Computed values

1. LiRaSF in P4/nmm: DD-r²SCANH with spin-orbit coupling excess of the least direct gap over the band gap by DD-r2SCANH 0.00 eV
2. Rb2BeF4 in No. 164: PBE formation energy -3.02 eV per atom
3. CuNb2S4 in No. 58: r²SCAN+rVV10 formation energy -1.11 eV per atom
4. NaAgGeS3 in No. 9: HSEsol calculated band gap 2.59 eV
5. MoF4 in Im-3m: r²SCAN+U calculated band gap 2.67 eV
6. Zr3Ir3Bi2Sb in Imm2: r²SCAN+D4 density 11.80 g/cm³, energy above competing phases -1 meV/atom
7. Pt3Ge in No. 140: the RPA on formation and cohesion (on PBEsol's orbitals) formation energy by the RPA -0.33 eV per atom
8. Li2Mg4Ni9P3 in No. 166: r²SCAN density 5.50 g/cm³, energy above competing phases 14 meV/atom, cohesive energy 3.92 eV/atom, states at Fermi level 0.50 per eV per atom
9. ScHBr2 in P63/mmc: G0W0 with the Bethe-Salpeter equation (from r²SCAN) energy of the lowest direct exciton by G0W0 and the Bethe-Salpeter equation 4.04 eV, calculated binding energy of the exciton that the optical gap counts 0.48 eV
10. AgF2 in No. 15: r²SCAN formation energy -1.27 eV per atom [measured: AgF2 (Pbca): formation enthalpy -354 kJ/mol (298.15 K)]
11. KTaF6 in P-31c: r²SCAN formation energy -3.50 eV per atom
12. RhSCl in No. 186: r²SCAN+D4 formation energy -0.78 eV per atom